Relaxed structures from a DFT study of interstitial H near the interface of amorphous HfO2 on monolayer WSe2

They can include metastable forms and reference structures, such as a clean host or a free molecule. Learned potentials proposed many of the starting structures, and made any amorphous part.

A periodic cell (H9Hf50O104Se32W16, charge -1), relaxed in r2SCAN+rVV10:
211
Lattice="13.1978 0 0 0 11.4296 0 0 0 20.1295" pbc="T T T"
Se 5.362 0.813 1.626
Se 8.713 0.807 1.581
Se 12.003 0.805 1.632
Se 3.69 3.619 1.639
Se 7.021 3.646 1.565
Se 0.436 3.664 1.622
Se 10.378 3.662 1.582
Se 2.051 6.529 1.626
Se 5.326 6.514 1.579
Se 8.702 6.534 1.56
Se 12.006 6.567 1.639
Se 0.418 9.382 1.65
Se 3.683 9.413 1.629
Se 7.061 9.395 1.582
Se 10.371 9.389 1.621
Se 2.054 0.797 1.66
W 8.7 2.721 3.235
W 7.031 5.568 3.202
W 10.354 5.574 3.242
W 8.697 8.439 3.249
W 5.373 8.451 3.222
W 2.059 2.696 3.326
W 5.384 2.727 3.278
W 11.985 2.715 3.289
W 0.406 5.57 3.292
W 3.698 5.551 3.263
W 2.075 8.433 3.304
W 11.979 8.438 3.34
W 0.427 11.277 3.333
W 3.723 11.287 3.313
W 7.057 11.298 3.252
W 10.338 11.294 3.286
Se 5.379 6.532 4.846
Se 8.686 0.835 4.928
Se 3.719 3.666 4.947
Se 7.066 3.694 4.885
Se 10.319 3.683 4.925
Se 2.062 6.516 4.94
Se 8.673 6.51 4.873
Se 7.031 9.38 4.902
Se 2.082 0.795 5
Se 5.423 0.827 4.951
Se 11.967 0.819 4.974
Se 0.409 3.675 4.977
Se 11.958 6.512 4.98
Se 0.442 9.37 4.998
Se 3.756 9.367 4.952
Se 10.306 9.392 4.969
H 5.806 6.613 7.057
H 2.808 5.626 7.195
O 5.453 3.398 7.274
H 8.469 6.99 7.316
H 0.344 0.333 7.562
O 3.525 6.027 7.703
O 0.093 10.838 7.734
O 0.933 2.058 7.779
O 10.975 2.445 7.842
O 6.125 6.252 7.9
O 8.379 7.677 7.991
Hf 5.958 1.678 8.087
O 2.813 9.343 8.164
O 4.011 0.928 8.266
O 7.963 1.299 8.449
O 13.089 4.999 8.502
O 1.03 7.627 8.542
Hf 12.676 3.127 8.643
Hf 4.988 4.657 8.746
O 11.925 8.602 8.906
O 6.015 11.098 8.935
O 10.667 6.352 9.019
Hf 2.39 1.852 9.087
Hf 2.986 7.484 9.107
Hf 0.643 9.611 9.114
O 3.161 3.76 9.17
Hf 9.995 8.219 9.303
O 5.008 8.5 9.312
Hf 4.061 10.436 9.269
Hf 9.919 1.957 9.374
Hf 6.816 7.426 9.48
O 8.766 3.688 9.602
Hf 12.719 6.657 9.561
O 5.798 2.842 9.708
O 9.863 11.146 9.726
O 8.092 9.143 9.845
O 2.081 11.35 9.775
Hf 7.798 11.171 9.875
O 6.496 5.4 10.19
O 4.114 6.058 10.199
O 11.728 1.281 10.313
O 0.821 2.867 10.255
O 11.289 3.589 10.342
Hf 9.907 5.138 10.592
O 1.646 6.192 10.602
O 2.258 8.984 10.596
O 8.773 6.976 10.71
O 13.056 10.53 10.924
Hf 7.291 3.279 11.021
Hf 2.309 4.311 11.027
O 8.373 1.397 11.081
O 3.143 2.032 11.123
O 13.112 7.971 11.19
O 10.475 8.917 11.212
O 4.247 10.715 11.342
O 11.554 6.022 11.386
Hf 11.16 11.032 11.366
O 6.372 7.786 11.572
O 7.038 10.446 11.676
Hf 12.621 2.598 11.845
Hf 1.707 10.969 11.82
Hf 5.221 6.013 11.899
O 8.838 4.312 12.114
Hf 1.709 7.698 12.131
Hf 8.441 8.682 12.069
O 6.264 1.846 12.267
Hf 4.369 1.237 12.425
O 0.845 4.193 12.411
O 3.738 4.636 12.378
O 6.316 4.381 12.524
O 3.805 7.759 12.461
Hf 5.258 9.318 12.593
O 0.751 1.195 12.674
Hf 11.685 7.592 12.674
O 11.25 1.158 12.78
O 9.347 10.609 12.874
Hf 7.608 0.466 13.113
O 1.363 9.462 13.127
O 2.939 0.119 13.367
O 11.771 3.654 13.373
O 9.718 7.968 13.496
O 0.433 7.029 13.595
O 11.887 9.467 13.626
O 5.569 11.243 13.605
O 7.131 8.875 13.688
O 8.505 2.211 13.759
Hf 7.827 4.18 13.936
O 3.686 2.431 13.991
O 7.978 6.169 14.129
O 5.215 6.255 14.055
Hf 10.491 2.343 14.245
Hf 0.028 5.011 14.217
O 11.437 6.134 14.17
Hf 4.252 4.319 14.437
Hf 1.874 1.487 14.479
O 2.642 5.546 14.601
O 4.791 8.952 14.618
O 0.69 3.084 14.84
Hf 10.21 10.02 14.79
Hf 0.32 9.425 15.041
O 6.209 3.844 15.074
O 9.597 4.202 15.134
Hf 6.639 7.492 15.088
O 7.632 11.274 15.08
Hf 9.763 6.425 15.201
Hf 3.485 7.251 15.248
O 10.03 0.644 15.327
O 1.269 11.215 15.473
Hf 5.593 10.684 15.557
O 2.075 8.583 15.71
O 11.93 10.497 15.834
O 10.268 8.293 15.908
O 11.496 2.47 16.041
O 13.079 5.11 16.256
O 7.976 6.86 16.447
O 5.195 7.057 16.397
O 2.271 2.059 16.502
O 4.197 3.946 16.533
O 6.049 1.091 16.631
O 6.664 9.307 16.586
O 8.091 2.796 16.821
O 12.937 8.316 16.794
O 4.005 11.028 16.836
Hf 8.297 0.719 16.874
Hf 0.219 3.122 16.888
Hf 11.371 0.536 17.143
Hf 6.176 3.367 17.072
O 2.946 6.593 17.069
O 9.634 10.498 17.117
Hf 10.044 3.633 17.247
O 10.166 5.744 17.158
Hf 1.949 0.124 17.448
O 0.075 1.114 17.622
Hf 1.636 8.038 17.765
Hf 10.879 8.801 17.778
O 9.902 1.612 17.979
O 6.448 5.115 18.021
Hf 3.183 3.113 18.104
O 11.825 3.775 18.139
Hf 4.723 6.49 18.231
Hf 12.393 5.797 18.299
Hf 8.183 6.375 18.321
Hf 5.096 0.476 18.42
O 1.372 3.774 18.361
O 1.456 9.95 18.411
O 7.341 0.012 18.513
Hf 7.129 9.394 18.532
O 8.909 8.303 18.61
O 11.774 10.471 18.649
O 5.219 2.562 18.662
O 3.125 1.124 18.806
O 8.967 4.484 18.933
O 0.873 6.638 18.857
O 11.342 7.331 18.935
O 6.477 7.471 18.902
O 3.62 8.095 18.906
H 12.72 10.372 18.875
O 3.598 4.983 19.133
H 4.119 8.92 19.148
H 2.682 5.33 19.202
O 5.313 10.078 19.177
H 8.439 3.905 19.499
H 12.314 5.086 20.033

A periodic cell (H9Hf50O104Se32W16, charge +1), relaxed in HSE06+D3(BJ):
211
Lattice="13.1978 0 0 0 11.4296 0 0 0 20.1295" pbc="T T T"
Se 2.017 0.634 1.642
Se 8.66 0.645 1.575
Se 11.951 0.646 1.614
Se 5.313 0.668 1.626
Se 0.387 3.494 1.611
Se 3.65 3.475 1.628
Se 6.978 3.496 1.559
Se 10.317 3.493 1.58
Se 11.957 6.337 1.631
Se 2.015 6.366 1.625
Se 5.285 6.362 1.586
Se 8.643 6.383 1.565
Se 0.388 9.22 1.625
Se 7.006 9.249 1.589
Se 10.308 9.236 1.607
Se 3.645 9.258 1.636
W 8.648 2.556 3.211
W 6.986 5.413 3.194
W 10.282 5.4 3.229
W 5.327 8.293 3.217
W 8.645 8.282 3.231
W 7.006 11.148 3.238
W 2.015 2.536 3.287
W 11.933 2.549 3.265
W 5.337 2.578 3.254
W 0.379 5.394 3.274
W 3.657 5.395 3.251
W 2.031 8.27 3.283
W 11.935 8.258 3.269
W 0.378 11.117 3.292
W 3.676 11.134 3.296
W 10.293 11.134 3.258
Se 5.337 6.372 4.829
Se 5.371 0.68 4.917
Se 8.643 0.672 4.894
Se 11.923 0.652 4.931
Se 0.365 3.503 4.933
Se 3.668 3.502 4.912
Se 7.022 3.53 4.854
Se 10.266 3.511 4.891
Se 11.912 6.346 4.918
Se 2.018 6.354 4.911
Se 8.623 6.359 4.854
Se 0.376 9.204 4.938
Se 3.703 9.212 4.924
Se 6.986 9.23 4.875
Se 10.279 9.221 4.91
Se 2.025 0.638 4.952
H 5.868 6.584 7.042
H 2.856 5.685 7.144
O 5.441 3.428 7.273
H 8.464 7.027 7.312
H 0.373 0.34 7.537
O 3.556 6.065 7.684
O 0.137 10.845 7.703
O 0.96 2.082 7.764
O 10.989 2.469 7.827
O 6.168 6.257 7.9
O 8.384 7.71 7.987
Hf 5.969 1.718 8.084
O 2.811 9.393 8.18
O 4.026 0.961 8.267
O 7.977 1.337 8.449
O 13.097 5.029 8.458
O 1.06 7.646 8.54
Hf 12.694 3.159 8.601
Hf 5 4.688 8.746
O 11.939 8.601 8.879
O 6.032 11.154 8.935
O 10.673 6.368 9.016
Hf 2.404 1.883 9.076
Hf 3.028 7.525 9.066
Hf 0.665 9.625 9.087
O 3.166 3.811 9.177
Hf 9.909 1.999 9.338
Hf 10.003 8.231 9.286
O 5.037 8.566 9.254
Hf 4.085 10.481 9.268
Hf 12.737 6.676 9.522
Hf 6.808 7.465 9.468
O 8.766 3.715 9.615
O 5.812 2.871 9.704
O 9.857 11.194 9.706
O 8.104 9.175 9.848
O 2.112 11.396 9.81
Hf 7.804 11.21 9.876
O 0.816 2.875 10.227
O 6.518 5.405 10.223
O 4.215 6.188 10.157
O 11.71 1.31 10.312
O 11.3 3.62 10.309
Hf 9.917 5.159 10.574
O 1.715 6.192 10.603
O 2.274 9.02 10.61
O 8.796 7.013 10.709
O 13.048 10.545 10.898
Hf 7.278 3.334 11.034
Hf 2.324 4.286 11.033
O 8.353 1.43 11.096
O 3.174 2.123 11.121
O 13.151 7.981 11.153
O 10.498 8.955 11.189
O 4.318 10.748 11.336
Hf 11.15 11.064 11.322
O 11.571 6.044 11.372
O 6.389 7.841 11.556
O 7.075 10.479 11.697
Hf 12.604 2.583 11.799
Hf 1.675 10.942 11.821
Hf 5.246 6.068 11.898
Hf 8.446 8.714 12.043
O 8.824 4.357 12.109
Hf 1.758 7.689 12.097
O 6.271 1.898 12.308
Hf 4.376 1.25 12.398
O 0.83 4.161 12.38
O 3.758 4.712 12.35
O 3.835 7.804 12.494
O 0.751 1.199 12.638
O 6.302 4.418 12.588
Hf 11.733 7.615 12.611
Hf 5.293 9.358 12.615
O 11.275 1.15 12.801
O 9.374 10.658 12.84
Hf 7.619 0.527 13.11
O 1.362 9.435 13.164
O 2.935 0.141 13.325
O 11.707 3.666 13.306
O 0.459 6.954 13.498
O 9.788 8.056 13.474
O 11.962 9.491 13.639
O 5.597 11.279 13.623
O 7.163 8.902 13.692
O 8.569 2.257 13.8
Hf 7.882 4.248 13.943
O 3.686 2.462 13.954
Hf 13.166 4.983 14.074
O 11.435 6.19 14.149
O 5.28 6.328 14.067
O 8.02 6.25 14.098
Hf 10.529 2.333 14.265
Hf 1.873 1.521 14.423
Hf 4.359 4.327 14.389
O 2.796 5.555 14.621
Hf 10.288 10.024 14.646
O 4.839 8.991 14.653
O 0.638 3.071 14.799
O 6.295 3.905 15.117
Hf 6.657 7.536 15.111
Hf 0.359 9.411 15.066
O 7.673 11.368 15.117
O 9.609 4.29 15.206
Hf 9.766 6.535 15.157
Hf 3.538 7.267 15.255
O 10.146 0.602 15.372
O 1.22 11.238 15.434
Hf 5.646 10.732 15.571
O 2.063 8.561 15.757
O 10.002 8.455 15.898
O 11.877 10.299 16.009
O 11.499 2.565 16.088
O 0.018 5.156 16.101
O 5.211 7.086 16.433
O 2.254 2.074 16.455
O 4.247 3.915 16.503
O 7.96 6.758 16.463
O 6.702 9.353 16.625
O 6.076 1.149 16.655
O 12.879 7.986 16.729
O 4.023 11.082 16.815
Hf 8.302 0.795 16.937
O 8.134 2.856 16.908
Hf 0.259 3.163 16.863
Hf 6.197 3.392 17.097
O 10.355 5.983 17.104
O 2.962 6.592 17.096
Hf 11.389 0.553 17.186
Hf 10.11 3.728 17.257
Hf 1.961 0.157 17.393
O 9.604 10.656 17.417
O 0.079 1.173 17.599
Hf 12.419 6.091 17.731
Hf 10.672 8.962 17.734
Hf 1.693 8.016 17.813
O 9.995 1.745 17.997
Hf 3.214 3.121 18.066
O 11.927 4.111 18.104
O 6.401 5.137 18.102
O 1.422 3.792 18.313
Hf 4.709 6.497 18.259
O 1.343 9.953 18.256
Hf 5.088 0.512 18.429
Hf 8.071 6.424 18.36
O 7.286 0.075 18.549
O 8.874 8.324 18.613
Hf 7.084 9.461 18.588
O 5.216 2.576 18.672
O 11.814 10.457 18.665
O 3.106 1.139 18.771
H 12.775 10.302 18.751
O 9.033 4.625 18.896
O 0.728 6.683 18.854
O 6.434 7.519 18.937
O 3.575 8.115 18.935
O 11.396 7.514 19.035
O 3.622 4.958 19.146
H 4.087 8.936 19.159
O 5.265 10.09 19.162
H 2.702 5.253 19.256
H 8.585 4.023 19.499
H 12.048 7.767 19.695

A periodic cell (H9Hf50O104Se32W16, charge +1), relaxed in HSE06+D3(BJ):
211
Lattice="13.1978 0 0 0 11.4296 0 0 0 20.1295" pbc="T T T"
Se 1.988 0.643 1.647
Se 5.285 0.676 1.623
Se 8.635 0.653 1.566
Se 11.929 0.656 1.615
Se 0.36 3.499 1.611
Se 3.619 3.471 1.64
Se 6.949 3.505 1.553
Se 10.296 3.501 1.568
Se 1.988 6.376 1.622
Se 5.261 6.372 1.589
Se 8.616 6.392 1.551
Se 11.925 6.37 1.58
Se 0.361 9.234 1.614
Se 10.284 9.242 1.591
Se 3.617 9.269 1.636
Se 6.97 9.256 1.586
W 8.624 2.566 3.2
W 6.961 5.422 3.187
W 10.266 5.417 3.206
W 5.297 8.301 3.217
W 8.619 8.29 3.217
W 11.909 8.265 3.249
W 10.266 11.141 3.248
W 6.98 11.157 3.231
W 1.985 2.544 3.294
W 5.314 2.584 3.255
W 11.905 2.559 3.261
W 0.338 5.41 3.255
W 3.633 5.402 3.251
W 2.002 8.283 3.276
W 0.351 11.123 3.295
W 3.65 11.143 3.296
Se 7.004 3.54 4.846
Se 5.314 6.378 4.829
Se 8.606 6.368 4.84
Se 5.349 0.687 4.915
Se 8.619 0.683 4.885
Se 11.892 0.661 4.928
Se 0.331 3.523 4.927
Se 3.644 3.51 4.915
Se 10.239 3.53 4.878
Se 1.983 6.361 4.899
Se 11.882 6.361 4.901
Se 0.344 9.208 4.932
Se 3.672 9.219 4.924
Se 6.964 9.238 4.868
Se 10.254 9.227 4.896
Se 1.998 0.644 4.956
H 5.837 6.673 7.052
H 2.845 5.704 7.168
O 5.463 3.43 7.264
H 8.511 7.035 7.329
H 0.394 0.34 7.535
O 3.555 6.089 7.691
O 0.169 10.839 7.689
O 0.967 2.069 7.755
O 10.98 2.529 7.794
O 6.151 6.322 7.894
O 8.429 7.717 8.005
Hf 5.971 1.728 8.098
O 2.848 9.374 8.193
O 4.044 0.954 8.277
O 7.977 1.356 8.451
O 13.112 5.03 8.479
O 1.068 7.663 8.545
Hf 12.707 3.152 8.588
Hf 5.014 4.711 8.716
O 11.959 8.623 8.914
O 6.047 11.14 8.941
O 10.705 6.375 9.047
Hf 2.412 1.882 9.076
O 3.195 3.786 9.125
Hf 3.015 7.515 9.109
Hf 0.676 9.638 9.096
Hf 9.935 2.03 9.316
Hf 10.036 8.235 9.323
O 5.026 8.516 9.346
Hf 4.093 10.476 9.283
Hf 6.855 7.486 9.485
O 8.785 3.743 9.619
Hf 12.769 6.674 9.558
O 5.836 2.913 9.701
O 9.878 11.234 9.689
O 2.127 11.389 9.809
O 8.145 9.195 9.865
Hf 7.822 11.226 9.875
O 11.805 1.334 10.181
O 0.868 2.922 10.204
O 6.498 5.5 10.185
O 4.078 6.022 10.219
O 11.315 3.628 10.31
Hf 9.947 5.173 10.609
O 1.644 6.221 10.604
O 2.276 9.024 10.621
O 8.833 7.03 10.743
O 13.071 10.566 10.91
Hf 7.317 3.31 11.03
Hf 2.396 4.344 10.984
O 8.37 1.439 11.089
O 3.203 2.123 11.116
O 13.143 8.014 11.194
O 10.52 8.99 11.233
Hf 11.185 11.126 11.273
O 11.598 6.056 11.407
O 4.308 10.759 11.35
O 6.413 7.844 11.588
O 7.086 10.492 11.693
Hf 12.661 2.628 11.756
Hf 1.704 10.947 11.835
Hf 5.251 6.067 11.889
O 8.861 4.333 12.126
Hf 1.744 7.713 12.124
Hf 8.481 8.765 12.078
O 6.29 1.905 12.319
Hf 4.386 1.275 12.421
O 0.903 4.181 12.369
O 3.791 4.666 12.382
O 6.351 4.442 12.528
O 3.844 7.791 12.48
O 0.763 1.207 12.649
O 11.252 1.258 12.629
Hf 5.306 9.37 12.596
Hf 11.733 7.644 12.656
O 9.378 10.646 12.905
Hf 7.644 0.513 13.137
O 1.392 9.449 13.181
O 2.945 0.154 13.346
O 11.758 3.698 13.269
O 0.461 6.996 13.54
O 9.772 8.07 13.549
O 5.601 11.283 13.614
O 7.186 8.946 13.712
O 8.592 2.24 13.798
O 11.988 9.452 13.758
Hf 7.864 4.214 13.934
O 3.675 2.453 14.007
Hf 13.196 5.003 14.057
O 7.996 6.216 14.121
O 5.27 6.303 14.064
Hf 10.561 2.364 14.196
O 11.435 6.187 14.157
Hf 1.855 1.51 14.438
Hf 4.297 4.342 14.394
O 2.744 5.58 14.596
O 4.854 8.997 14.622
O 0.6 3.045 14.789
Hf 10.305 9.959 14.781
O 7.643 0.028 15.143
O 10.482 0.566 15.132
O 6.242 3.853 15.078
Hf 6.651 7.548 15.072
Hf 0.393 9.355 15.133
O 9.609 4.256 15.162
Hf 9.752 6.497 15.164
Hf 3.552 7.288 15.224
O 1.215 11.262 15.468
Hf 5.604 10.765 15.567
O 2.201 8.642 15.784
O 10.211 8.307 16.018
O 11.483 2.593 16.088
O 13.165 5.116 16.075
O 11.964 10.182 16.183
O 5.217 7.133 16.412
O 2.179 2.165 16.541
O 4.22 3.966 16.548
O 7.956 6.912 16.458
O 13.142 7.838 16.615
O 6.039 1.152 16.707
O 6.632 9.419 16.65
Hf 0.182 3.193 16.819
O 3.981 11.14 16.812
O 8.103 2.861 16.892
Hf 8.216 0.78 17.016
O 9.545 10.653 17
Hf 11.386 0.565 17.064
Hf 6.181 3.377 17.058
O 10.168 5.84 17.12
O 2.988 6.543 17.051
Hf 10.073 3.715 17.255
Hf 1.892 0.145 17.427
O 0.041 1.194 17.622
Hf 12.311 6.196 17.704
Hf 1.706 7.926 17.785
O 9.937 1.663 17.927
Hf 10.57 9.012 17.893
O 6.456 5.135 18.009
Hf 3.232 3.128 18.091
O 11.908 4.139 18.085
Hf 4.735 6.45 18.205
O 1.397 9.889 18.229
Hf 8.114 6.415 18.321
O 1.391 3.922 18.385
Hf 5.021 0.506 18.453
O 7.256 0.037 18.616
Hf 6.946 9.419 18.618
O 5.172 2.591 18.656
H 1.206 4.873 18.653
O 0.786 6.412 18.741
O 8.783 8.399 18.687
O 3.065 1.162 18.797
O 11.413 7.564 18.822
O 11.494 10.664 18.779
O 8.989 4.58 18.929
O 6.413 7.463 18.933
O 3.571 7.992 18.978
H 12.381 10.535 19.132
O 3.718 4.916 19.189
H 4.026 8.834 19.216
O 5.151 10.086 19.182
H 8.495 4.003 19.52
H 2.987 5.283 19.703

A periodic cell (H9Hf50O104Se32W16, net moment 1 μB), relaxed in HSE06+D3(BJ):
211
Lattice="13.1978 0 0 0 11.4296 0 0 0 20.1295" pbc="T T T"
H 11.966 5.147 0.411
Se 11.954 6.304 1.448
Se 6.968 3.53 1.544
Se 8.632 6.43 1.533
Se 2.011 0.668 1.64
Se 5.307 0.703 1.62
Se 8.657 0.677 1.565
Se 11.951 0.678 1.616
Se 0.392 3.51 1.591
Se 3.647 3.508 1.616
Se 10.311 3.508 1.555
Se 2.022 6.416 1.599
Se 5.279 6.401 1.571
Se 0.367 9.26 1.63
Se 3.632 9.299 1.627
Se 6.999 9.287 1.58
Se 10.323 9.271 1.605
W 5.332 2.616 3.246
W 8.641 2.593 3.197
W 0.363 5.435 3.214
W 3.651 5.432 3.233
W 10.293 5.44 3.165
W 6.984 5.452 3.17
W 5.319 8.331 3.203
W 8.648 8.318 3.211
W 7.002 11.187 3.229
W 2.017 2.574 3.28
W 11.931 2.587 3.251
W 2.019 8.308 3.271
W 11.931 8.351 3.32
W 0.381 11.159 3.301
W 3.671 11.173 3.291
W 10.283 11.176 3.257
Se 7.021 3.576 4.837
Se 5.335 6.408 4.811
Se 8.636 6.39 4.817
Se 5.369 0.719 4.909
Se 8.634 0.72 4.888
Se 11.917 0.701 4.929
Se 3.666 3.547 4.903
Se 0.359 3.564 4.906
Se 10.264 3.571 4.86
Se 1.998 6.383 4.881
Se 11.907 6.386 4.865
Se 3.696 9.244 4.913
Se 6.984 9.262 4.858
Se 10.251 9.278 4.928
Se 2.029 0.686 4.954
Se 0.392 9.258 4.961
H 5.838 6.663 7.042
H 2.845 5.708 7.156
O 5.463 3.43 7.257
H 8.509 7.029 7.321
H 0.388 0.347 7.544
O 3.554 6.09 7.683
O 0.156 10.85 7.704
O 0.965 2.075 7.756
O 10.982 2.52 7.799
O 6.151 6.313 7.885
O 8.423 7.713 7.993
Hf 5.971 1.726 8.089
O 2.841 9.378 8.187
O 4.04 0.956 8.272
O 7.976 1.351 8.442
O 13.108 5.029 8.48
O 1.064 7.662 8.54
Hf 12.704 3.152 8.596
Hf 5.012 4.709 8.715
O 11.957 8.62 8.906
O 6.044 11.141 8.934
O 10.699 6.376 9.031
Hf 2.411 1.886 9.076
O 3.191 3.792 9.125
Hf 3.013 7.517 9.104
Hf 0.673 9.637 9.1
Hf 9.933 2.024 9.323
Hf 10.031 8.237 9.313
O 5.026 8.522 9.325
Hf 4.091 10.476 9.278
Hf 6.849 7.481 9.477
O 8.783 3.741 9.606
Hf 12.762 6.677 9.553
O 5.834 2.909 9.693
O 9.876 11.227 9.69
O 8.137 9.192 9.849
O 2.125 11.393 9.809
Hf 7.82 11.223 9.87
O 11.789 1.333 10.202
O 0.862 2.916 10.209
O 6.503 5.489 10.178
O 4.096 6.042 10.202
O 11.31 3.628 10.311
Hf 9.941 5.173 10.596
O 1.656 6.222 10.597
O 2.274 9.023 10.612
O 8.825 7.029 10.726
O 13.063 10.563 10.907
Hf 7.315 3.313 11.023
Hf 2.385 4.341 10.992
O 8.379 1.442 11.075
O 3.205 2.127 11.107
O 13.145 8.006 11.187
O 10.514 8.985 11.218
O 4.315 10.755 11.34
Hf 11.176 11.12 11.29
O 11.589 6.06 11.389
O 6.412 7.842 11.574
O 7.09 10.49 11.686
Hf 12.655 2.626 11.772
Hf 1.694 10.958 11.835
Hf 5.247 6.066 11.889
O 8.857 4.338 12.112
Hf 1.746 7.714 12.121
Hf 8.479 8.756 12.07
O 6.296 1.896 12.298
Hf 4.39 1.275 12.413
O 0.896 4.19 12.37
O 3.78 4.684 12.377
O 6.346 4.437 12.519
O 3.847 7.798 12.459
O 0.756 1.211 12.639
Hf 5.306 9.366 12.594
O 11.252 1.252 12.655
Hf 11.73 7.638 12.654
O 9.381 10.647 12.887
Hf 7.648 0.512 13.132
O 1.388 9.453 13.164
O 2.948 0.159 13.333
O 11.775 3.691 13.294
O 0.46 7.014 13.549
O 9.77 8.062 13.528
O 5.605 11.283 13.609
O 7.182 8.935 13.701
O 11.973 9.464 13.724
O 8.584 2.242 13.784
Hf 7.861 4.215 13.93
O 3.688 2.464 13.975
Hf 0.015 5.004 14.09
O 7.999 6.213 14.12
O 11.44 6.181 14.143
O 5.265 6.303 14.058
Hf 10.554 2.375 14.219
Hf 1.867 1.519 14.447
Hf 4.297 4.345 14.411
O 2.732 5.592 14.593
O 4.852 8.992 14.618
O 0.65 3.078 14.814
Hf 10.295 9.967 14.773
O 7.662 0.001 15.129
O 6.25 3.857 15.074
O 9.609 4.244 15.141
Hf 6.65 7.541 15.077
Hf 0.383 9.353 15.111
O 10.406 0.579 15.166
Hf 9.763 6.481 15.169
Hf 3.541 7.29 15.245
O 1.211 11.243 15.439
Hf 5.617 10.755 15.562
O 2.186 8.655 15.769
O 10.202 8.31 15.989
O 11.476 2.591 16.095
O 13.154 5.137 16.101
O 11.95 10.202 16.131
O 5.218 7.112 16.413
O 2.269 2.079 16.464
O 4.224 3.973 16.522
O 7.958 6.897 16.453
O 6.647 9.397 16.631
O 6.048 1.148 16.682
O 13.111 7.883 16.657
O 4.007 11.096 16.811
O 8.107 2.865 16.898
Hf 0.221 3.204 16.884
Hf 8.242 0.783 16.995
O 9.558 10.634 17.048
Hf 11.389 0.565 17.071
Hf 6.174 3.385 17.07
O 10.174 5.822 17.1
O 2.978 6.578 17.065
Hf 10.086 3.72 17.258
Hf 1.918 0.146 17.398
O 0.059 1.174 17.579
Hf 12.405 6.169 17.789
Hf 1.716 7.995 17.812
O 9.946 1.658 17.946
Hf 10.627 8.974 17.862
O 6.45 5.139 18.033
Hf 3.187 3.117 18.069
O 11.9 4.128 18.122
Hf 4.724 6.459 18.221
Hf 8.131 6.42 18.32
O 1.374 9.935 18.27
Hf 5.04 0.515 18.438
O 1.398 3.758 18.355
O 7.279 0.044 18.59
Hf 6.986 9.424 18.595
O 5.196 2.585 18.664
O 8.808 8.401 18.665
O 11.593 10.609 18.744
O 3.083 1.135 18.783
O 0.787 6.616 18.846
O 11.332 7.475 18.836
O 8.992 4.581 18.937
O 6.434 7.475 18.928
O 3.611 8.052 18.956
H 12.514 10.472 19.005
O 3.606 4.96 19.14
H 2.691 5.278 19.238
H 4.093 8.886 19.184
O 5.198 10.102 19.194
H 8.472 4.001 19.501
